First-principles data

compound	case	theory	remark	E$_{B}$(Cu 2p3/2) (E$_{F}$ = 0, calibrated to one experimental line) [eV]	Cu 2p3/2 relative binding energy (substrate line set to zero) [eV]
pristine Cu(100)	surface Cu atom (bonded to 8 Cu, and to 2 C of the adsorbate; 0.1 Å above the adsorbate-free surface's top heavy atom; one of 2 alike) beside intact adsorbed pyridine, adsorbed at a surface density of 0.99 × 10¹⁴ per cm²	PBEsol ΔSCF on r2SCAN+rVV10 geometries	its lab check passed, but had no case like this	932.84	0.02